Computed values

## Y2SSe2 in R3m, rhombohedral
rev-vdW-DF2 results
hole mass (harmonic mean over directions): 0.959 m_e
shear modulus (Hill average): 16.64 GPa
Young's modulus (Hill average): 42.59 GPa
elastic constant C11: 89.53 GPa
elastic constant C12: 25.24 GPa

## InSbSeTe2 in R3m, rhombohedral
TPSS results
remark: doubtful: the gap is so narrow that the bands may be inverted
hole mass (harmonic mean over directions): 0.321 m_e

## Li2CP2 in I4/mmm
GGA-PBEsol results
remark: doubtful
hole mass (harmonic mean over directions): 0.290 m_e

## NaNbO2 in P-6m2, hexagonal
r²SCAN results
hole mass (harmonic mean over directions): 0.739 m_e